Calculated properties

r2SCAN with HSE06 band edges run on ordered AgGaSe0.5S1.5 (space group No. 5), point defect Ga_{Ag}, optimal growth conditions for forming the defect finished: formation energy with Fermi level at valence band top (charge +2) = -1.06 eV, formation energy with Fermi level at valence band top (charge 0) = 1.48 eV
r2SCAN+U run on O4TaV (space group No. 12), (010)-oriented surface, outermost layer a half-occupied layer of O4TaV, subsurface O4TaV finished: filled surface states above valence top = 0.23 eV, empty surface states below conduction bottom = 0.20 eV, tensile surface stress averaged over directions = 2.2 N/m
r2SCAN with HSE06 band edges run on CdCu2GeS3Se (space group No. 8), point defect Nd_{Cd}, optimal growth conditions for forming the defect finished: formation energy with Fermi level in mid gap = 1.51 eV
HSE06 run on baddeleyite (O2Zr), Nb_{Zr}-Sr_{Zr} associate (remark: the host may rearrange around Nb_Zr–Sr_Zr(+2); a lower state of Nb_Zr–Sr_Zr(+2) may be missing; the host may rearrange around Nb_Zr–Sr_Zr(+1)) finished: transition level above valence band (+2/+1) = 0.65 eV, transition level below conduction band (+2/+1) = 4.56 eV
r2SCAN with HSE06 band edges run on O16Sn7Ti (space group No. 71), point defect V_{O}, crystallographic site 8l, frac. coords. 0 0.19 0.12, growth regime where the defect forms most easily finished: formation energy with Fermi level at valence band top (charge +2) = -3.27 eV, formation energy with Fermi level at valence band top (charge 0) = 1.74 eV
HSE06 run on B4Ba2Se13 (space group No. 14), point defect N_{Se}, 4e site (0.09, 0.12, 0.49) finished: transition level above valence band (+1/0) = 0.58 eV, transition level below conduction band (+1/0) = 1.67 eV, transition level above valence band (0/-1) = 0.73 eV, transition level below conduction band (0/-1) = 1.52 eV
r2SCAN run on Cu2F8Zr (space group No. 23), (011)-oriented surface, outermost layer F, subsurface CuF finished: outer atoms move out from slab middle (F) = -0.21 Å
r2SCAN with HSE06 band edges run on ordered Sr0.8Ca0.2O (space group No. 87), point defect La_{Ca}, optimal growth conditions for forming the defect (remark: further charges may be stable) finished: formation energy with Fermi level in mid gap = -1.71 eV